Calculated properties

Within DFT (r2SCAN), amorphous Si0.62Al0.38O1.551N0.172 (remark: a learned potential made the glass) is found to have a DC dielectric constant of 6.00.

amorphous Ge27Te38Se35 (at.%) was studied in DFT (r2SCAN) (remark: a learned potential made the glass), where its DC dielectric constant equals 16.9.